Calculated properties

Calculations on ZnRaO₂ (P3₁21) with HSE06 yield a calculated E_g^dir of 3.42 eV, a calculated E_gap with SO coupling of 3.36 eV and a calculated E_g^dir (with SOC) of 3.39 eV.
Calculations on CuBiKCl₆ (C2) with HSE06 yield a calculated E_g^dir of 2.53 eV and a calculated E_gap with SO coupling of 2.41 eV.
With HSE06, we obtain for BaTa(PO4)2 (C2/m) a calculated E_g^dir of 2.19 eV.
Calculations on C₁₆H₁₁Cl₄CsO₆ (P1̄) with HSE06 yield a calculated E_g^dir of 4.67 eV and a calculated E_gap with SO coupling of 4.51 eV.
With HSE06, we obtain for Fe7Si2O12 (C2/c) a calculated E_g^dir of 0.91 eV.
Calculations on Cu₂C₄N₂H₃SCl (P1̄) with HSE06 yield a calculated E_g^dir of 2.26 eV and a calculated E_gap with SO coupling of 2.20 eV.
Calculations on WICl3 (C2/c) with r²SCAN+U+rVV10 yield a calculated E_g^dir of 1.28 eV and a calculated E_gap with SO coupling of 1.15 eV.
Calculations on Li8PuO6 (R-3) with HSE06 yield a calculated E_g^dir of 3.74 eV.
Calculations on Ag₂CaGeBr₆ (C2/c) with r²SCAN+rVV10 yield a calculated E_g^dir of 3.28 eV.
Calculations on Mo₃Se₄S₂ (P3m1) with HSE06 yield a calculated E_g^dir of 0.96 eV and a calculated E_gap with SO coupling of 0.84 eV.
Calculations on Mn₃O₅ (P1̄) with HSE06 yield a calculated E_g^dir of 0.22 eV.
With HSE06, we obtain for ordered LiI₀.₇₅Br₀.₂₅ (Pmn2₁) a calculated E_g^dir of 5.53 eV, a calculated E_gap with SO coupling of 5.19 eV and a calculated E_g^dir (with SOC) of 5.19 eV.